## BaTe2 [I4/mcm, #140], point defect I_Te
HSE06 hybrid DFT results
(0/+1) donor level above the valence band: 0.29 eV
donor ionization energy (0/+1): 0.83 eV
acceptor ionization energy (−1/0): 0.60 eV
(−1/0) acceptor level below the conduction band: 0.52 eV

## Mn3La11C18 [R-3, #148], (11-20) facet, a half layer of La termination above 3 C, from the bulk band edges
HSE06 hybrid DFT results
electron affinity χ: 1.67 eV

## Ga3PtBa [I4mm, #107], (101) facet, Ga termination above Ga and Pt
r2SCAN meta-GGA results
workfunction: 4.35 eV

## RbLi6B2O6F [Pnma, #62], (031) facet, 0.5 F (out of Li2B2O2F) termination above a half layer of Rb, 0.5 Li (out of 2 Li), 1.5 Li (out of 2 Li), a half layer of Rb, O, LiO, O, Li2B2O2F0.5 (out of Li2B2O2F) and LiO, from the bulk band edges
HSE06 hybrid DFT results
electron affinity χ: -0.13 eV

## CsTmS2 [R-3m], S vacancy
r²SCAN+rVV10 with HSE06 band edges results
remark: further charges may be stable
emission bandwidth at 300 K for hole capture by a center of charge +1: 0.46 eV

## Ni12CaB6 [R-3m, #166], (10-11) facet, a half layer of Ca termination above 2 Ni
r2SCAN meta-GGA results
outward displacement of the outermost Ca atoms relative to the slab centre: -0.21 Å

## Sn2SbTe [R3m, #160]
r²SCAN+rVV10 results
vertical distance between the top and bottom atoms of a layer: 5.50 Å
layer strain upon isolation from the bulk: -1.6 %
interlayer spacing in the crystal: 7.97 Å
closest atomic contact between neighboring layers: 3.56 Å

## monoclinic Dy2O3 [C2/m], N on O's site, site 2a at 0 0 0
r²SCAN with HSE06 band edges results
remark: further charges may be stable
number of unpaired electrons per defect of charge +3: 0.00
number of unpaired electrons per defect of charge 0: 1
number of unpaired electrons per defect of charge -1: 0.00

## GaSr2SiP [P21/m, #11], point defect N_Si
r²SCAN+rVV10 with HSE06 band edges results
zero-phonon line for hole capture in charge state 0: 0.29 eV
lattice reorganization energy λ (h⁺ capture, initial q = 0): 0.33 eV
average phonon energy for hole capture in charge state 0: 27 meV
Huang–Rhys factor (lower bound) for hole capture in the 0 charge state: 12.4
classical barrier for nonradiative hole capture in charge state 0: 0.00 eV

## InZrPt2 [Fm-3m, #225], (110) facet, InZrPt2 termination above InZrPt2
r2SCAN meta-GGA results
outward displacement of the outermost Pt atoms relative to the slab centre: -0.18 Å
outward displacement of the outermost Zr atoms relative to the slab centre: -0.10 Å
outward displacement of the outermost In atoms relative to the slab centre: 0.18 Å

## CaAg2 [Imma], (001) surface, ending in 2 Ag over Ca
r2SCAN meta-GGA results
workfunction: 3.87 eV

## ZnAgPO4 [P21, #4], point defect V_Zn, site 2a at 0.48 0.69 0.17
r²SCAN with HSE06 band edges results
remark: further charges may be stable
0–0 transition energy for electron capture starting from charge state -1: 1.44 eV
lattice relaxation energy for electron capture by the -1 charge state: 1.31 eV
average phonon energy ⟨ħω⟩ for electron trapping at a defect of charge -1: 57 meV
classical ΔE_b for nonradiative electron capture at charge -1: 0.00 eV

## α-ZnP2, (103) facet, P termination above Zn, from the bulk band edges
HSE06 hybrid DFT results
electron affinity χ: 3.73 eV

## NbRbO3 [P4mm, #99], point defect C_O, site 2c at 0.5 0 0.6
r²SCAN with HSE06 band edges results
(+3/+4) transition level above the valence band: 1.92 eV
(+3/+4) transition level below the conduction band: 1.14 eV
(−2/−1) double acceptor level above the valence band: 2.53 eV
(−2/−1) double acceptor level below the conduction band: 0.53 eV

## monoclinic HfO2, Sn_Hf–H_i
HSE06 hybrid DFT results
binding energy of the complex for Fermi level at the host's own trapped hole's level (energy cost of separating the pair): 0.01 eV
binding energy of the complex for E_F = E_v + E_g/2 (energy cost of separating the pair): 0.06 eV
binding energy of the complex for n-type limit, E_F = E_c (energy cost of separating the pair): -0.13 eV
binding energy of the complex for neutral defects (energy cost of separating the pair): 1.07 eV

## Pr3Rb3P4S16 [P-1, #2], point defect V_S, site 2i at 0.27 0.08 0.7, in the growth that favours it most
r²SCAN+rVV10 with HSE06 band edges results
remark: further charges may be stable
ΔE_f(q = +2) with the Fermi energy at the VBM: -0.36 eV
ΔE_f(q = +1) with the Fermi energy at the VBM: 0.02 eV
ΔE_f(q = 0) with the Fermi energy at the VBM: 0.90 eV

## Sr6ScAlB6O18 [R-3, #148], point defect Be_B
r²SCAN with HSE06 band edges results
PL FWHM (300 K, electron capture, initial charge 0): 0.66 eV

## Mg2CaAs2 [P-3m1, #164], (10-11) facet, Mg termination above As
r2SCAN meta-GGA results
surface energy per unit area: 0.60 J/m2

## PtPu [Cmcm, #63], (001) facet, PtPu termination above PtPu
r2SCAN meta-GGA results
μ_loc (topmost Pu atoms): 5.03 μB

## rutile SnO2 [P42/mnm, #136], point defect Pd_Sn
DD-RSH-CAM results
(−2/−1) double acceptor level above the valence band: 3.75 eV
(−2/−1) double acceptor level below the conduction band: 0.40 eV

## AlN, C_N–Sc_Al
HSE06 hybrid DFT results
M_tot (q = +3): 0 μB
M_tot (q = 0): 1 μB
M_tot (q = -1): 0 μB

## Bi3O2S3 [I4/mmm, #139], (118) facet, S termination above Bi, Bi and O2S2
r²SCAN+rVV10 results
theoretical surface electronic gap: 0.52 eV

## In4HgAs4Se [R3m, #160], point defect N_Se, in the growth that favours it most
r²SCAN+rVV10 with HSE06 band edges results
defect formation enthalpy with the Fermi energy at midgap: 3.47 eV

## monoclinic ZrO2 [P21/c], C on O's site next to interstitial F
HSE06 hybrid DFT results
remark: C_O–F_i(0) can rearrange into a lower defect; the host may rearrange around C_O–F_i(0); C_O–F_i can rearrange into a lower defect; the host may rearrange around F_i(0); F_i can rearrange into a lower defect
binding energy of the complex for neutral defects (energy cost of separating the pair): 3.59 eV